{"compound": "amorphous mixed oxide of indium, gallium and zinc in the atomic proportions 10:1:1", "system": "O atom (bonded to 3 In; 3.30 Å from the defect) at an O vacancy holding two H (charge 0; as two H on metals; the missing O was bonded to 3 In and 1 Zn; nearest metals In at 2.1 Å, In at 2.2 Å, Zn at 2.3 Å, In at 3.1 Å and In at 3.2 Å)", "method": "r2SCAN", "remark": "not checked against measurements; a learned potential made the glass; with the core hole its sign may differ", "initial-state O 1s core-level binding energy shift relative to the O average in the defect-free film [eV]": -0.46, "ΔEB(O 1s, initial state) with respect to the same site in the defect-free cell [eV]": -0.38}
{"compound": "3C-silicon carbide", "system": "Ga substitutional on C (GaC), q = -1, n_def = 1 × 10²⁰ cm⁻³, no scattering by free carriers", "method": "r2SCAN + T-matrix and Boltzmann transport", "remark": "this method missed its lab check on dopants that give free carriers; the defect's scattering is probably a little low; may not be converged in the phonon mesh", "lattice thermal conductivity κL at 200 K [W/mK]": 302, "lattice thermal conductivity κL at 400 K [W/mK]": 168, "lattice thermal conductivity κL at 600 K [W/mK]": 120}
{"compound": "amorphous SiO2 with 4.1 OH/nm²", "system": "band of the antisymmetric N-C stretch of CH3 bonded to N (mixed with the skeletal bend at Si bonded to C, two N and O; rock of CH3 bonded to N; one mode per cell) at the reacting site after the step O-H* + SiMe2(NMe2)2 → O-SiMe(NMe2)2* + CH4, A_cell = 1.5 nm²", "method": "rev-vdW-DF2", "remark": "one small patch, and a learned potential made the glass; the product may have lower forms", "avg. bond length (stretching bonds) [Å]": 1.457}
{"compound": "the aqueous cleavage of the Sn-O bond of Sn(OH)3-OSi(OH)3 (a cluster model of a silicate of Sn) by HF with H3O⁺", "system": "3 further explicit waters, etchant at 1 mol/L, its parts already together, a path on which the metal first binds the new group", "method": "ωB97M-V/C-PCM//B3LYP-D4", "remark": "this method missed its lab check; in ωB97M-V/SMD it lies below a neighboring minimum, so is no barrier from that side; includes the metal's uptake of water; the metal may hold too few waters; forms with a further bridge, which can be much lower, were left out", "ΔG(TS2, 2 H transfers) vs. separated reactants at 25 °C [kJ/mol]": -75.5}
{"compound": "O vacancy near the interface of m-HfO2(001) on a-SiO2", "system": "3.5 Å from interface 2 in a-SiO2, coordinated by 2 Si", "method": "HSE06", "remark": "one site in one model; this method missed its lab check", "isotropic 29Si hyperfine splitting constant of the atom bearing the most spin density, in the +1 charge state [MHz]": -401.7}
{"compound": "gas-phase reaction Zn(C2H5)F → Zn(C2H5) + F", "method": "a collision-limit estimate on PBE0-D3(BJ) with Lindemann falloff", "remark": "not checked against measurements", "decadic logarithm of the maximum rate coefficient in s⁻¹ at 300 °C in 100 Pa of N2": -29.8}
{"compound": "single Cr atom on suspended 1H-MoS2 monolayer with a 21.8° 5-7 tilt grain boundary having S-S bonds", "system": "at the top of the penetration barrier", "method": "r2SCAN+rVV10", "vertical distance from the sheet midplane [Å]": 0.80, "Cr Bader charge [e]": 1.08, "Hirshfeld moment on Cr [μ_B]": 2.77, "spin moment of the whole cell (N↑ − N↓) [μ_B]": 0, "closest Cr–S distance [Å]": 2.21, "closest Cr–Mo distance [Å]": 2.62}
{"compound": "CH3CH(CH3)NC(CH3)NC(CH3)CH3(a) → CH3CH(CH3)NC(CH3)NC(CH2)CH3(a) + H(a) on the Cu(111) facet", "method": "harmonic transition-state theory on RPBE//rev-vdW-DF2", "log10 kb (s⁻¹ per site, unit coverages) at 300 °C": 9.4, "log10 γ at 300 °C, γ = reaction probability per gas-surface collision": -18.6}
{"compound": "dissociation of adsorbed Mo(N(CH3)2) into Mo* and N(CH3)2* on Mo(110)", "method": "r2SCAN+rVV10//rev-vdW-DF2", "remark": "the same calculation in rev-vdW-DF2 missed its lab check", "reaction barrier measured from the adsorbed reactant [eV]": 0.46}
{"compound": "the gas-phase reaction GaH2(NH2) → GaH2 + NH2", "method": "a collision-limit estimate on ωB97M-V//PBE0-D3(BJ)", "remark": "not checked against measurements", "log₁₀ of the upper-bound high-pressure-limit rate coefficient in s⁻¹ at 200 °C": -25.1, "log₁₀ of the upper-bound high-pressure-limit rate coefficient in s⁻¹ at 300 °C": -17.6, "log₁₀ of the upper-bound high-pressure-limit rate coefficient in s⁻¹ at 400 °C": -12.3}
{"compound": "SrCu2Si2", "space_group": "I4/mmm", "system": "r2SCAN-optimized geometry", "method": "LAK + Boltzmann transport with a constant mean free path", "remark": "not checked against measurements", "three-axis-averaged transverse orbital Δρ/ρ(0) at Bℓ = 100 T nm (ℓ the mean free path) [%]": 0.45, "three-axis-averaged transverse orbital Δρ/ρ(0) at Bℓ = 1000 T nm (ℓ the mean free path) [%]": 19, "ordinary (orbital) longitudinal magnetoresistance averaged over three axes at a field–mean-free-path product of 100 T nm [%]": 0.18, "ordinary (orbital) longitudinal magnetoresistance averaged over three axes at a field–mean-free-path product of 1000 T nm [%]": 8.3}
{"compound": "H in place of one Al atom 4.9 Å below the Al/Sc-terminated Al3Sc(111) surface", "system": "H sits at the side of the vacancy, whose formation is included", "method": "BEEF-vdW on rescaled rev-vdW-DF2 geometries", "remark": "the same calculation in rev-vdW-DF2 missed its lab check on pure metals", "substitution energy (H taken from gaseous ½ H2, Al returned to solid Al) [eV]": 1.79}
{"compound": "In2O3 in the amorphous state", "system": "In atom (bonded to 5 O and 1 H; to 6 O without the defect; 1.91 Å from the defect) at an O vacancy holding one H (charge +1; as H on metal; the missing O was bonded to 3 In; nearest metals In at 1.9 Å, In at 2.0 Å, In at 2.9 Å, In at 3.6 Å and In at 3.7 Å)", "method": "HSE06 on r2SCAN geometries", "remark": "such values missed their lab check, which had only other elements; a learned potential made the glass", "nuclear quadrupole interaction constant C_Q(¹¹⁵In) [MHz]": 156}
{"compound": "H–Si(100)(2×1) with one Si–H bond per dimer atom", "system": "C atom (in CH3; bonded to 3 H, and to Si of the surface) of reacted CH2 (turned into CH3 (with H from the slab, on Si)), coverage = 0.85/nm2", "method": "r2SCAN ΔSCF on r2SCAN+rVV10 geometries", "remark": "not checked against measurements; other products may be lower", "C 1s core-level shift with respect to C bound to 4 H atoms in gaseous CH4 [eV]": -2.07, "C 1s BE shift, initial-state part (reference: C bonded to 4 H in gas-phase CH4) [eV]": 0.68, "C 1s BE shift due to final-state effects, referenced to C with 4 bonded H neighbors in CH4 vapor [eV]": -2.75}
{"compound": "hydroxylated m-HfO2(-111) with terminal and bridging OH coverages of 2.3 and 2.3 nm⁻², respectively", "system": "A = 1.31 nm² per surface cell", "method": "HSE06//r2SCAN+rVV10", "energy of the slab's highest occupied electronic state, with the vacuum level at zero [eV]": -7.74, "absolute conduction band edge energy of the slab (vacuum scale) [eV]": -1.76}
{"compound": "rhodium silicide", "space_group": "Pnma", "system": "randomly distributed Rh_Si substitutional defects, 6.0 defects per 100 lattice sites, i.e. 12% of the Si sublattice", "method": "PBEsol", "remark": "many defects may have changed form on relaxing; a cell changed shape, which a film might not allow", "g(EF), electronic density of states per atom at the Fermi level [states/(eV atom)]": 0.45}